* amorphous SiO2 surface bearing 4.1 OH groups per nm², reaction O-H* + MoCl5 → O-MoCl4* + HCl at a full inhibitor layer of methanesulfonic acid (bound by MeSO3H + OH* → CH3SO3* + H2O; 3.4 per nm²), less one molecule per cell,, supercell area 1.45 nm², p_gas = 10 Pa: transition-state theory on optB88-vdW//r2SCAN+rVV10 (remark: not checked against measurements; an unconfirmed saddle; one patch of a glass that a learned potential made; the separated products may be too high; the slab has a lower form; with estimated vibrations) log10(net TOF / s⁻¹) at 250 °C, without competing reactions -7.3, log10(net TOF / s⁻¹) at 400 °C, without competing reactions -6.0, log10(net TOF / s⁻¹) at 550 °C, without competing reactions -5.1